First-principles data

Rb2Sb2Al2O7(10-11) surface (space group P-3m1, #164), 12.7-Å-thick slab
functional: PBEsol+D3(BJ)
ionization potential: 4.53 eV

strontium oxide(10-11) surface (space group P6_3/mmc, #194), 14.9-Å-thick slab
functional: DFT-PBEsol
ionization potential: 4.48 eV

RhGaSe3 (space group P2_1/m, #11), atomically thin sheet, 3-layer-thick film
functional: HSE06+D3
ionization potential: 6.06 eV

InGa4AlSb6 (space group Cm), (010) surface, 6.5 Å film
functional: hybrid DFT (HSE06)
ionization potential: 5.39 eV